First-principles data

Calculations on the (010) surface of HgZn2SSe2 in Imm2 (8.1 Å film) with PBEsol yield a surface energy of 0.34 J/m².

Calculations on a neutral H interstitial in La6IrP2Se3 in P-1 (36-atom cell, from the pure elements) with r²SCAN+SOC (remark: doubtful: it includes the strain energy of another functional's geometry) yield a formation energy of -0.53 eV.

With rev-vdW-DF2, we obtain for Zr3Pt2Se10 in C2/m, monoclinic (remark: doubtful: the gap is so narrow that the bands may be crossed or inverted) a calculated band gap of 0.12 eV.

Calculations on Ge substituting for C in SiC2N4 in Pn-3m (1 in 16) with DD-PBE0 yield a calculated widest gap near the Fermi level of 6.122 eV and a calculated gap between filled and empty levels of 6.122 eV.

Calculations on SnSi7GeC in Cm, monoclinic with PBEsol yield a bulk modulus of 93 GPa.

With PET-OMat-S (machine-learned potential), we obtain for HfZr2MoC4 in C2/m, monoclinic a volume of 12.1 Å³ per atom.

With LDA, we obtain for La substituting for Ca in Ca2NI in P63/mmc (1 in 16) (remark: doubtful: it includes the strain energy of another functional's geometry) a substitution energy of 0.37 eV.

With rVV10, we obtain for SbN2Te2 in P-1, triclinic (remark: doubtful: a reported test of magnetic order or of stability may not show what is said of it) a density of states within about 0.4 eV of the Fermi level of 0.485 states/eV per atom.

With PBEsol, we obtain for In5N4P in R3m, rhombohedral a bulk modulus of 113 GPa.

Calculations on a neutral vacancy on the Ga sublattice (V_{Ga}) (site 3 of 3) in Ga6AlAs7 in Imm2, orthorhombic (pure-element reservoirs, 28-atom supercell) with PET-OMAD-S (machine-learned potential) yield a formation energy of 3.09 eV.

Calculations on Sr4SiGe3F4 in Pm, monoclinic with r²SCAN yield a volume of 20.7 Å³ per atom.

Calculations on Au2GeO3 in Cc, monoclinic with HSE06 yield an onset of strong absorption (10 per μm) of 3.682 eV, a reflectance at 589 nm of 16.85 %, a refractive index at 589 nm of 2.392, an extinction coefficient at 589 nm of 0.047, a refractive index at 193 nm of 1.943 and an extinction coefficient at 193 nm of 1.141.

Calculations on NbIr (001) in P21/m, monoclinic (4.9 Å thick film) with PBEsol yield a work function of 4.36 eV.

Calculations on As substituting for N in In6NP5 in P3m1 (1 in 4) with r²SCAN yield a lattice constant a of 4.108 Å, a lattice constant c of 20.11 Å, a mean distance from the doped site to its 4 nearest neighbours of 2.663 Å and a change in volume per atom of 2.071 %.

Calculations on a neutral Cd vacancy (next to 4 Se) in Cd3SSe2 in P63mc (48-atom cell) with LDA yield a calculated widest gap near the Fermi level of 0.468 eV and a calculated gap between filled and empty levels of 0.000 eV.

Calculations on Fe2Pt3Cu in P4/mmm, tetragonal with PBEsol yield a density of states within about 0.4 eV of the Fermi level of 0.792 states/eV per atom, a spin polarisation near the Fermi level of -19.02 % and a largest spin moment on one atom of 2.853 μB.